{"formula": "Si-N cleavage reaction in silicon nitride wet etching by aqueous HF2⁻ (model cluster SiF3-NHSiH3)", "case": "no further explicit waters, etchant at 1 mol/L, associative path", "xc": "PBE0-D3(BJ)/SMD//B3LYP-D4", "remark": "this method missed its lab check; no saddle was found, so a constrained structure stands in for it; with so few waters the separated reactants lie too high, so the etchant seems too reactive", "Gibbs energy of the third transition state relative to the separated reactants (Si-N breaks, 25 °C) [kJ/mol]": -56.5}
{"formula": "reaction AlCpI* → Al(Cp)* + I* on Al/Ni-terminated NiAl(110)", "xc": "RPBE//rev-vdW-DF2", "remark": "no saddle was found on the path", "energy of the proposed path's top above the adsorbed reactant [eV]": 0.00}